Simulation summary

Calculations on adsorbed RuO4 on bare Pd(111) (molecular adsorption, coverage 0.95 nm⁻²) with rev-vdW-DF2 (remark: the same calculation in r2SCAN+rVV10 missed its lab check) yield an adsorption energy E_ads (negative = exothermic) of -2.03 eV.